Calculated properties

| Compound | Symmetry | Case | Theory | Result |
|---|---|---|---|---|
| Cs3RhF6 | C2/m | +2% uniaxial strain along [010], other dimensions held | DFT (r2SCAN) | mean nearest-neighbour (NN) spacing 2.294 Å; shortest bond length from Rh to its first coordination sphere 1.997 Å; distance from Rh to its farthest first-shell neighbor 1.999 Å |
| ordered SnS0.5Se0.5 | - | 2D form, +1.5% biaxial strain in its plane | DFT-PBEsol | mean nearest-neighbour (NN) spacing 2.622 Å; thickness t measured between outermost atomic centres 2.729 Å; shortest bond length from S to its first coordination sphere 2.558 Å; distance from S to its farthest first-shell neighbor 2.762 Å |
| HfCo2NiSi5 | P3m1 | +1.6% uniaxial strain along [0001], other dimensions held | DFT (r2SCAN) | mean nearest-neighbour (NN) spacing 2.321 Å; shortest bond length from Si to its first coordination sphere 2.246 Å; distance from Si to its farthest first-shell neighbor 2.937 Å |
| Ti2Nb3Co5 | P4/mmm | on the lattice of Ti2Nb3Ru5 | DFT (r2SCAN) | mean nearest-neighbour (NN) spacing 2.686 Å; average distance from the Co site to its 14 nearest neighbors 2.883 Å |